1. the gas-phase dissociative ionization e⁻ + SiFClBrI → SiFClI + Br⁺ + 2 e⁻: r2SCAN-D4//ωB97X-D3(BJ) (remark: not checked against measurements) thermochemical threshold energy at 0 K 15.63 eV
2. the reaction Al(C2H5)I2* → AlI2* + C2H5* on Al-terminated Al3Ta(110): r2SCAN+rVV10//rev-vdW-DF2 (remark: this method puts whole depositions too far uphill) reaction energy (each species adsorbed separately) 0.51 eV
3. YSi (Cmcm), Si vacancy: r2SCAN (remark: this method missed its lab check on diffusion in compounds; uses lower magnetic states in which it wasn't relaxed) migration barrier (along c) 0.94 eV, activation energy of diffusion, formation plus migration (along c, stoichiometric crystal at 300 °C) 3.02 eV
4. bare W(110) surface, reaction [C4H10O3P]H* + MoO2Cl2 → [C4H10O3P]MoOCl2(OH)* at a full inhibitor layer of butylphosphonic acid (bound by BuPO3H2 → PC4H10O3* + ½ H2; 5.4 per nm²), 1.48 nm² supercell: r2SCAN+rVV10 reacting H-O distance at the transition state (shorter of two) 0.99 Å, reacting H-O distance at the transition state (longer of two) 1.84 Å, reacting Mo-O distance at the transition state 2.88 Å